Computed values

At the PBE0-D3(BJ)//ωB97X-D3(BJ) level, the neutral O loss channel in DEA to gaseous SO₂H₂ leaving S(O)H₂⁻ as a loosely bound complex (remark: not checked against measurements) shows a thermochemical onset at 0 K of 3.53 eV.
According to HSE06, substitutional Ta (TaSi) in diamond cubic Si (charge 0, spin 1/2, about D2d symmetry, nucleus: Si with 3 Si at 2.35 Å and 1 Ta at 2.51 Å, 2.51 Å from the atom with the most spin, mean of 4 alike) has a spin density integrated over the atom's Voronoi cell of 0.023 electrons, a N_s↑ − N_s↓ in the atom's PAW sphere of -0.003 electrons, an atomic p spin population ρ_p (PAW sphere) of -0.010 electrons and a N_d↑ − N_d↓ in the atom's PAW sphere of 0.006 electrons.
At the r2SCAN+rVV10 level, the reaction H2S(g) → SH* + H* (dissociative adsorption) at the two atoms of one dimer (bare As and bare As) on clean GaAs(001)-β2(2×4) (the dimer is a top one, 2.55 nm² cell) (remark: the saddle may be that of another motion) shows a zero-point correction to the activation barrier (from an intermediate) of -0.01 eV and a difference in zero-point energy between the transition state and the separated reactants of 0.04 eV.
At the HSE06 level, the vacancy-vacancy pair (VN–VGa) in wurtzite GaN (space group P6₃mc) (charge -1, spin 1/2, about C1 symmetry, nucleus: N with 4 Ga at 1.94 to 1.96 Å, 2.97 Å from the atom with the most spin) shows a ¹⁴N principal hyperfine coupling constant (smallest in magnitude) of 2.43 MHz, a ¹⁴N A-tensor eigenvalue of intermediate magnitude of 2.44 MHz, an A(¹⁴N) principal value (largest in magnitude) of 8.52 MHz and a core-polarization contribution to the ¹⁴N isotropic hyperfine coupling constant of -1.90 MHz.
At the PBEsol level, a lone Cu adatom on the Zn-alloyed Ru(0001) surface, with Zn in 25% of top-layer sites (remark: not checked against measurements; the added element's arrangement is assumed) shows an adatom migration barrier for hopping in the most favourable direction of 0.352 eV.
At the B2GP-PLYP-D3(BJ)//ωB97X-D3(BJ) level, the gas-phase dissociative electron attachment e⁻ + SiMe2F2 → SiMeF2 + CH3⁻ (remark: not checked against measurements) shows a thermochemical onset at 0 K of 4.14 eV.
According to a collision-limit estimate on ωB97M-V//PBE0-D3(BJ), the gas-phase reaction HfCl3(NC4H8) → HfCl3 + NC4H8 (NC4H8: pyrrolidino) (remark: not checked against measurements) has an upper-bound log10 k(p→∞) at 200 °C, with k in s⁻¹ of -24.7, an upper-bound log10 k(p→∞) at 300 °C, with k in s⁻¹ of -17.1 and an upper-bound log10 k(p→∞) at 400 °C, with k in s⁻¹ of -11.7.
At the r2SCAN+rVV10 on rescaled rev-vdW-DF2 geometries level, substitutional O at a lattice site 2.0 Å below the ferromagnetic Ni(111) surface (O relaxes off the site) (remark: the same calculation in rev-vdW-DF2 missed its lab check on pure metals; metastable, as the impurity lies over 1 eV lower away from the site) shows a reaction energy for replacing one Ni with O, consuming H₂O(g) and forming H₂(g) and ferromagnetic Ni(s) of 2.89 eV and an energy change on moving the impurity to this site from an equivalent site 4.0 Å below the surface of -0.12 eV.